Computed values

We ran MS0 on Pt2Si (space group I4/mmm) and found that its electronic density of states near the Fermi level (within about 0.4 eV) is 0.264 states/eV per atom.

We ran optB86b-vdW on Nb₂Mo₂S₇Se (space group Pm) and found that its electronic density of states near the Fermi level (within about 0.4 eV) is 0.535 states/eV per atom.

When Sn-site Zn (4-fold site) in La₂Pd₄Sn₃Ge (space group C222) (1 out of 9) is calculated with hybrid DFT (HSE06), the electronic density of states near the Fermi level (within about 0.4 eV) is 0.453 states/eV per atom.

We ran hybrid DFT (HSE06) on In-site Cd (site 2 of 3) in MgZr₂In₅ (space group Pbam) (1 out of 20) and found that its electronic density of states near the Fermi level (within about 0.4 eV) is 0.306 states/eV per atom.